Computed values

Calculations on VNi5 in Cmmm, #65 with r2SCAN yield a lattice parameter a of 3.503 angstrom, a cell length b of 10.41 angstrom, a lattice parameter c of 3.533 angstrom, a ρ of 8.881 g/cm^3 and an avg. NN distance r_NN of 2.448 angstrom.
Calculations on Ca2TeF2 in P-3m1, #164 (biaxial ε_∥ = -0.5%, (11-20) plane) with HSE06 yield a m_e* of 0.53 m₀.